Cu(110) under 1.5% of biaxial tension by r2SCAN+rVV10 -> εd (surface-layer Cu, EF = 0) -2.39 eV